Compound, Case, Method, Remark, Thermodynamic charge-state transition energy (+2/+1) measured from the valence band top of amorphous InGa3Zn2O8 [eV], E_CBM(a-InGa3Zn2O8) − ε(+2/+1) [eV], Thermodynamic charge-state transition energy (+2/+1) measured from the valence band top of amorphous Al2O3 [eV], E_CBM(a-Al2O3) − ε(+2/+1) [eV]
an O vacancy near the interface of amorphous Al2O3 on amorphous InGa3Zn2O8, "1.6 Å into the amorphous InGa3Zn2O8 from interface 2, at a site bonded to 1 Ga + 2 Zn", hybrid DFT (HSE06), one site in one model; one charge is only metastable; includes a wider rearrangement of the stack; a lower structure may be missing; this method missed its lab check, 4.59, -1.73, 4.21, 1.23